Calculated properties

* monoclinic ZrO2 (P21/c), Cl on O's site next to a vacancy of O, charge +2, spin 1/2, on the O site with 3 Zr at a mean 2.09 Å and the O site with 3 Zr at a mean 2.09 Å, about C1 symmetry, nucleus: Zr with 6 O at 2.03 to 2.29 Å and 1 Cl at 2.55 Å, 6.07 Å from the atom with the most spin: r²SCAN on HSE06 geometries (remark: not checked against measurements) ⁹¹Zr nuclear quadrupole coupling constant (NQCC) -37.9 MHz